- AgAuSc, film, in (110) orientation,, approximately 7 Å thick, with Cu on the outermost Ag sites: PBEsol workfunction 4.0 eV
- trigonal La₆SbAs₂Br₆ (P3̄1m, No. 162): rev-vdW-DF2 cell volume per atom 33 Å³/atom
- tetragonal CaCs₂Cl₂I₂ (I4/mmm, No. 139): PBEsol+D3(BJ) cell volume per atom 37 Å³/atom
- ScIn4N5 (I4/m): MACE-MPA-0 (machine-learned potential) E_form -0.2 eV per atom